Calculated properties

Task: estimate the transition-state theory on HSE06-D3(BJ)//r2SCAN+rVV10 result for the reaction O-H* + Ru(tmm)(CO)3 → O-Ru(CO)3(tmm·H)* (Ru(tmm)(CO)3 = tricarbonyl(trimethylenemethane)ruthenium) at a full inhibitor layer of (dimethylamino)trimethylsilane (bound by SiMe3(NMe2) + H* → SiC3H9* + C2H7N; 3.0 per nm²) on hydroxylated monoclinic ZrO2(-111) with 4.5 bridging OH nm⁻² (1.33 nm² cell, gas at 10 Pa) (remark: not checked against measurements; from a constrained structure, not a true saddle; with estimated vibrations).
Answer: log10[k(250 °C)/s⁻¹] for the adsorbed precursor state reacting -27.9

Q: What does HSE06 give for wurtzite-type ZnO with sodium substituted on 8.33% and indium on 8.33% of the cation sites (stress-free, one quasi-random Zn40Na4In4O48 cell, single domain) (remark: the same calculation in r2SCAN+rVV10 missed its lab check)?
A: The piezoelectric strain constant d33 is 13.6 pm/V, the piezoelectric strain constant d31 is -6.1 pm/V, the piezoelectric strain constant d15 is -10.8 pm/V and the substrate-clamped piezoelectric response d33,f along c is 7.02 pm/V.

Task: estimate the PBEsol result for CrB-type HfAl (r2SCAN structure, axes a < c < b).
Answer: G/A (ballistic) across (111) 0.727 ×10¹⁵ S/m²

Q: What does r2SCAN on HSE06 geometries give for a N-on-Al antisite defect in AlN (charge -1, spin 1/2, about Cs symmetry, nucleus: Al with 4 N at 1.85 to 1.92 Å, 2.98 Å from the atom with the most spin, mean of 2 alike)?
A: The ²⁷Al C_Q is 5.70 MHz and the Voronoi spin population of the atom is 0.005 electrons.

Task: estimate the r2SCAN result for a pair made of an Y substitutional on Zr and a vacant O site in HfZrO4 (space group Pc, monoclinic) (polar orthorhombic phase, Hf and Zr in alternate (001) planes, charge +1, on the O site with 2 Zr at 2.04 to 2.16 Å and 1 Hf at 2.13 Å).
Answer: Bader charge of one O atom 2.2 Å from the defect center -1.35 e, Bader charge of one O atom 2.4 Å from the defect center -1.35 e, mean Bader charge on 2 O atoms at 2.5 Å from the defect centre -1.34 e, Bader charge of one O atom 2.8 Å from the defect center -1.34 e, Bader charge of one O atom 2.9 Å from the defect center -1.35 e and Bader charge of one O atom 3.0 Å from the defect center -1.33 e

Q: What does optB88-vdW//r2SCAN+rVV10 give for the reaction [C4H9O3P]H* + MoO2Cl2 → [C4H9O3P]MoOCl2(OH)* at a full inhibitor layer of butylphosphonic acid (bound by BuPO3H2 → PC4H10O3* + ½ H2; 5.4 per nm²), less one molecule per cell, on bare tungsten(110) (1.48 nm² cell) (remark: not checked against measurements; other bonds change too; the reference layer relaxed to a lower form)?
A: The ΔE, separated reactants → adsorbed products is -2.41 eV.

Task: estimate the r2SCAN+rVV10 result for a single Co adatom on one layer of pseudomorphic Nb on Ta(110) (remark: not checked against measurements; functionals disagree on its spin; the added element's arrangement is assumed).
Answer: minimum activation energy for surface diffusion by hopping 0.336 eV

Task: estimate the DLPNO-CCSD(T)/CBS//B3LYP-D4 plus ωB97M-V/SMD solvation result for the aq. reaction producing SiH2(NH2)(GeH3) + GeH4 from NH3 + SiH2(GeH3)2 (undissociated molecules at 1 mol/L in pure water, no explicit solvent) (remark: checked against only a few measurements).
Answer: reaction Gibbs energy Δ_rG at 25 °C -15.9 kJ mol⁻¹

Task: estimate the PBE0-D3(BJ)//ωB97X-D3(BJ) result for the gas-phase ion-pair formation e⁻ + BMe2(OEt) → BMe2⁺ + OEt⁻ + e⁻ (remark: not checked against measurements).
Answer: minimum energy thermochemically required for the reaction at 0 K 10.18 eV

Q: What does r2SCAN-D4//ωB97X-D3(BJ) give for the gas-phase ion-pair formation e⁻ + SiMe3(NEtMe) → SiMe3⁻ + NEtMe⁺ (rearranged) + e⁻ (remark: not checked against measurements)?
A: The minimum energy thermochemically required for the reaction at 0 K is 8.34 eV.

Task: estimate the HISS result for a regular Al-O bond near the interface of Al2O3 on Ga-terminated GaAs(001) (1.2 Å into the amorphous Al2O3 from interface 1, the upper cation-terminated (001) face of GaAs against Al2O3, total charge 0, reaction: Al-O + HF → Al-F + H-O) (remark: one path at one site in one model; the bonds that change differ from those named; may include a change elsewhere in the stack; the start is hardly a minimum; not checked against measurements).
Answer: forward activation energy 0.02 eV and ΔE = E_final − E_initial -1.76 eV

Q: What does r2SCAN with HSE06 band edges give for Zn at an interstitial site in ScAl7N8 (space group Cm, monoclinic) (an ordered alloy) (remark: a lower state may be missing)?
A: The maximum stable charge state, q_max is 2 e.

Q: What does r2SCAN give for the 24 Zn atoms in gallium zinc oxide (amorphous, 2 Ga per 1 Zn) (defect-free, quenched sample 1) (remark: not checked against measurements; a learned potential made the glass)?
A: The standard deviation of the initial-state Zn 1s core-level shift across atoms is 0.28 eV, the lowest initial-state Zn 1s BE shift relative to the site average is -0.49 eV and the largest positive deviation of the initial-state Zn 1s core-electron binding energy (CEBE) from its mean over the atoms is 0.55 eV.

Q: What does r2SCAN+rVV10 give for the (21-30) 180° domain wall in wurtzite InN (an IDB* with a kink every 2½ cells, whose step moves those kinks) (remark: not checked against measurements; one structure has almost no gap; small changes of the gap are unreliable)?
A: The calculated band-gap energy (of a single domain, on the supercell's k-mesh) is 0.07 eV, the calculated band-gap energy (with the walls, on the supercell's k-mesh) is 0.09 eV, the VBM position relative to the single-domain VBM is 0.00 eV and the conduction band minimum relative to that of a single domain is 0.02 eV.

Task: estimate the DD-RSH-CAM + a hydrogenic model with r2SCAN's band mass result for an I substitutional on P in InP.
Answer: E(+1/+2) - E_VBM 1.42 eV, E_CBM - E(+1/+2) 0.03 eV, E(0/+1) - E_VBM 1.45 eV and E_CBM - E(0/+1) 0.00 eV

Task: estimate the r2SCAN+rVV10 result for a single cobalt atom on free-standing graphene with a V2(555-777) defect (remark: not checked against measurements).
Answer: through-plane migration barrier across the sheet from the landing site 1.94 eV

Task: estimate the HISS result for nitrogen incorporated in place of oxygen in an amorphous Ga-Zn-O network (Ga-to-Zn ratio of 1 to 2) (at an O site originally bonded to Ga at 1.82 Å, Zn at 1.92 Å, Zn at 1.99 Å, Fermi level at the conduction band minimum, against ½N2 and ½O2) (remark: a learned potential made the glass; not checked against measurements, and a related check on crystals missed; one site in one model).
Answer: defect formation energy, q = +1 6.92 eV and defect formation energy, q = -1 3.57 eV

Task: estimate the r2SCAN ΔSCF on r2SCAN+rVV10 geometries result for a C atom (bonded to H, 2 C and Ru, and to Mo of the surface; C-C 1.52 to 1.53 Å, C-Ru 2.12 Å, C-surface Mo 2.29 Å; one of 2 alike) of intact adsorbed (benzene)(1,3-cyclohexadiene)ruthenium on clean (110) surface of molybdenum (coverage 0.89 per nm²) (remark: its lab check passed, but had no case like this; partly dissociated, with a bond stretched by over 18%).
Answer: BE(C 1s) relative to the Fermi edge with single-line experimental calibration 284.21 eV

Task: estimate the LDA on r2SCAN+rVV10 geometries result for a shorted capacitor of wurtzite Al0.67Sc0.33N (0001) on Pt(111) and under Al(111) (8 cation planes thick, ordered alloy with zigzag chains of the rarer cation, fcc Pt and fcc Al strained to fit the film, abrupt single-domain model, at the bottom electrode) (remark: the same calculation in r2SCAN+rVV10 missed its lab check; an electrode reconstructed; includes any change in the interface's bonding).
Answer: change in electron Schottky barrier height on polarization reversal (P away from minus toward the electrode) -0.49 eV

Task: estimate the LDA result for antipolar orthorhombic (Pbca) Hf0.5Zr0.5O2 with Ca on 3.12% of the cation sites and compensating vacancies on 1.56% of the O sites (clamped to the polar phase's (111) plane at 0% biaxial strain, in its own lowest orientation, one quasi-random Zr16Hf15CaO63 cell) (remark: not checked against measurements).
Answer: shortest lattice parameter of the pseudocubic cell 4.985 Å, median of the three pseudocubic lattice parameters 5.038 Å and longest pseudocubic lattice parameter 5.203 Å

Task: estimate the LAK on r2SCAN geometries result for an O atom (bonded to 3 In and 1 Zn; to 2 In and 1 Zn without the defect; 3.79 Å from the defect) at interstitial H (charge -1; as a hydroxyl; nearest metals Ga at 2.5 Å, In at 2.8 Å, Zn at 2.8 Å, Zn at 3.2 Å and Ga at 3.3 Å) in amorphous mixed oxide of indium, gallium and zinc in the atomic proportions 3:1:2 (remark: such values missed their lab check; a learned potential made the glass; it may ionize in a larger cell; metals trap two of the electrons, and in HSE06 such forms are almost never as stable as charge +1).
Answer: ¹⁷O quadrupole coupling C_Q (eQV_zz/h) 2.32 MHz

Task: estimate the PW6B95-D3(BJ)//ωB97X-D3(BJ) result for the gas-phase abstraction Pt(CH3)2(cod) + Cl → Pt(CH2)(CH3)(cod) + HCl (cod: 1,5-cyclooctadiene) (remark: the same calculation in ωB97M-V missed its lab check on transition metals' reaction enthalpies).
Answer: 298 K reaction enthalpy -28.0 kJ mol⁻¹

Task: estimate the ωB97M-V//ωB97X-D3(BJ) result for the gas-phase dissociative electron attachment e⁻ + RhH(CO)2 → Rh(CO)2 + H⁻ (remark: not checked against measurements).
Answer: minimum energy thermochemically required for the reaction at 0 K 2.16 eV

Task: estimate the r2SCAN-D4//ωB97X-D3(BJ) result for the gas-phase DEA pathway from Mo(NH2)3 to the fragment anion NH2⁻ and its neutral counterpart Mo(NH2)2 (remark: not checked against measurements).
Answer: minimum energy thermochemically required for the reaction at 0 K 2.92 eV

Task: estimate the r2SCAN+rVV10 result for Si dangling bond back-bonded to one Ge, one O and one Si near the interface of HfO2/SiO2 on Si0.75Ge0.25(001) pseudomorphically strained to Si (0.6 Å into the Si0.75Ge0.25 from interface 1, the upper (001) face of Si0.75Ge0.25 against SiO2, total charge 0, reaction: Si• + H2S → Si-SH + H) (remark: one path at one site in one model; the released atom ends up bonded, not free; more than one step, with one saddle converged; not checked against measurements).
Answer: transition-state energy relative to the isolated neutral dangling bond and gas-phase H2S 0.67 eV

Q: What does PBE0-D3(BJ)//ωB97X-D3(BJ) give for the gas-phase dissociative ionization e⁻ + InH2(OiPr) → InH(OiPr)⁺ + H + 2 e⁻ (remark: not checked against measurements)?
A: The minimum energy thermochemically required for the reaction at 0 K is 9.51 eV.

Q: What does LAK ΔSCF on r2SCAN geometries give for a Ti atom (bonded to 5 N at 2.04 to 2.13 Å and 1 O at 2.20 Å; bonded to the added O; 2.2 Å into the electrode from the electrode's outer plane) at interstitial O (2.3 Å into the electrode from the electrode's outer plane) in a stack of metal-insulator-metal stack (amorphous HfO2, TiN(001) electrodes, O excess of 5.2 atoms/nm²) (remark: atoms' shifts narrowly missed their lab check; one small model of the interface; the stack has a lower, rebuilt form; includes a wider rearrangement of the stack)?
A: The Ti 2p3/2 XPS peak position in binding energy (E_F = 0, calibrated to one measured peak) is 455.30 eV and the Ti 2p BE shift vs. the mean BE inside the defect-free electrode is 0.37 eV.

Q: What does r2SCAN+rVV10//rev-vdW-DF2 give for the reaction IrO(Cp)* → IrO* + (Cp)* on Ir(211) (remark: the same calculation in rev-vdW-DF2 missed its lab check; no saddle, as the path falls straight to the products; the top lies below the separated reactants or products)?
A: The ΔE_max of the proposed path vs. adsorbed reactant is -0.07 eV.

Task: estimate the HSE06 on r2SCAN geometries result for an In atom (bonded to 5 O at 2.10 to 2.29 Å) in amorphous mixed oxide of indium, gallium and zinc in the atomic proportions 2:2:1 (defect-free, quenched sample 8) (remark: such values missed their lab check, which had only other elements; a learned potential made the glass).
Answer: ¹¹⁵In C_Q -213 MHz

Task: estimate the r2SCAN result for 1L-NbOCl2 in the NbOI2-type phase (at +2% strain along the halogen-bridged axis with the other axis held, in a form with the cell's two metals shifted opposite ways, on the polar form's lattice) (remark: not checked against measurements).
Answer: relative energy vs. the polar state 8.30 meV per 8-atom cell

Task: estimate the rev-vdW-DF2//r2SCAN+rVV10 result for Hf(OMe)4 adsorbed on amorphous HfO2 with 6.7 OH per nm² (coverage 0.84 per nm², intact) (remark: not checked against measurements; one small patch, and a learned potential made the glass; counts from the monomer, though the vapour can be largely dimers).
Answer: electronic adsorption energy ΔE_ads, exothermic negative -2.75 eV

Q: What does r2SCAN+rVV10 give for Al,F-codoped polar orthorhombic HfO2 (Pca2₁) with Al on 3.12% of cation sites and F on 1.56% of anion sites (stress-free, one quasi-random Hf31AlO63F cell)?
A: The effective coordination number of Al is 5.9, the mean bond length around Al is 1.948 Å, the effective coordination number of Hf is 6.7, the mean bond length around Hf is 2.128 Å, the effective coordination number of O is 3.4 and the mean bond length around O is 2.120 Å.